When a neutral As atom on N's site in clean GaN(0001̄)-(2×2) with Ga adatoms (surface supercell of 1.05 nm²) is calculated with r2SCAN+rVV10 (remark: this method missed its lab check), the segregation energy from the fifth atomic layer to the top atomic layer (a site that bears an adatom) (negative if favourable) is -2.54 eV, the segregation energy from the fifth atomic layer to the top atomic layer (a threefold site) (negative if favourable) is -2.25 eV and the segregation energy from the fifth atomic layer to the third atomic layer (negative if favourable) is -1.61 eV.